Computed values

## Mg2SnGeO6 (space group P-31c), ISPIN = 1
r2SCAN+U+rVV10 results
energy of formation: -2.42 eV/atom

## As2TeS2 (space group C2/c)
optB86b-vdW results
density: 4.39 g/cm³